Simulation summary

With CCSD(T)//ωB97X-D3(BJ), we obtain for F atom elimination from AsO2F upon gas-phase electron capture to leave the AsO2⁻ anion (remark: not checked against measurements) a thermodynamic threshold energy at 0 K of 0.40 eV. With r2SCAN-D4//ωB97X-D3(BJ), we obtain for the gas-phase dissociative ionization e⁻ + Me-amd → CH3NC(CH3)N + CH3⁺ + 2 e⁻ (parent molecule: the neutral radical of the N,N'-dimethylacetamidinato ligand) (remark: not checked against measurements) a thermodynamic threshold energy at 0 K of 13.05 eV. With r2SCAN-D4//ωB97X-D3(BJ), we obtain for the gas-phase dissociative ionization e⁻ + Si(OMe)3 → Si(OMe)2 + OCH3⁺ (rearranged) + 2 e⁻ (remark: not checked against measurements) a thermodynamic threshold energy at 0 K of 10.32 eV. Calculations on the gas-phase reaction e + SOI2 → SI2 + O⁺ + 2e with B2GP-PLYP-D3(BJ)//ωB97X-D3(BJ) (remark: not checked against measurements) yield a thermodynamic threshold energy at 0 K of 17.48 eV. With ωB97M-V//ωB97X-D3(BJ), we obtain for the gas-phase reaction e + WHF2 → WHF + F⁺ + 2e (remark: not checked against measurements; a ground state's spin is unsure) a thermodynamic threshold energy at 0 K of 23.32 eV. Calculations on the gas-phase ion-pair formation e⁻ + GaH3(NMe3) → GaH3⁻ + NMe3⁺ + e⁻ with r2SCAN-D4//ωB97X-D3(BJ) (remark: not checked against measurements) yield a thermodynamic threshold energy at 0 K of 8.13 eV. With ωB97M-V//ωB97X-D3(BJ), we obtain for the gas-phase ion-pair formation e⁻ + SiF(NMe2)2 → Si(NMe2)2⁺ + F⁻ + e⁻ (remark: not checked against measurements) a thermodynamic threshold energy at 0 K of 8.75 eV. Calculations on the gas-phase ion-pair formation e⁻ + Ca(allyl)2 → Ca(allyl)⁺ + allyl⁻ + e⁻ with B2GP-PLYP-D3(BJ)//ωB97X-D3(BJ) (remark: not checked against measurements) yield a thermodynamic threshold energy at 0 K of 7.36 eV. Calculations on the gas-phase dissociative ionization e⁻ + PtHMe3 → PtMe3⁺ + H + 2 e⁻ with B2GP-PLYP-D3(BJ)//ωB97X-D3(BJ) (remark: not checked against measurements) yield a thermodynamic threshold energy at 0 K of 8.72 eV. With ωB97M-V//ωB97X-D3(BJ), we obtain for the gas-phase dissociative electron attachment e⁻ + CH2NMe2 → MeN=CH2 + CH3⁻ (parent molecule: dimethylaminomethyl radical) (remark: not checked against measurements) a thermodynamic threshold energy at 0 K of 0.82 eV. With PBE0-D3(BJ)//ωB97X-D3(BJ), we obtain for the gas-phase dissociative electron attachment e⁻ + TiCpMe → TiMe + Cp⁻ (remark: not checked against measurements) a thermodynamic threshold energy at 0 K of 2.48 eV. With B2GP-PLYP-D3(BJ)//ωB97X-D3(BJ), we obtain for electron-impact ion-pair formation from gas-phase VOBr2 giving VBr2⁺ and O⁻ (remark: not checked against measurements) a thermodynamic threshold energy at 0 K of 13.66 eV. With r2SCAN-D4//ωB97X-D3(BJ), we obtain for the gas-phase dissociative ionization e⁻ + GeH2Ph → GeHPh⁺ + H + 2 e⁻ (remark: not checked against measurements) a thermodynamic threshold energy at 0 K of 10.28 eV. Calculations on the NH2⁺ + Hf + 2e⁻ fragmentation channel of gas-phase Hf(NH2) under electron ionization with r2SCAN-D4//ωB97X-D3(BJ) (remark: not checked against measurements; an atom's spin-orbit lowering may be too small) yield a thermodynamic threshold energy at 0 K of 15.43 eV. Calculations on the gas-phase dissociative ionization e⁻ + AcOnBu → CH3CH2CH2CH2OCO + CH3⁺ + 2 e⁻ (parent molecule: butyl acetate) with PBE0-D3(BJ)//ωB97X-D3(BJ) yield a thermodynamic threshold energy at 0 K of 13.92 eV. With B2GP-PLYP-D3(BJ)//ωB97X-D3(BJ), we obtain for the gas-phase ion-pair formation e⁻ + TaCl2(OMe) → TaCl(OMe)⁺ + Cl⁻ + e⁻ (remark: not checked against measurements) a thermodynamic threshold energy at 0 K of 8.37 eV.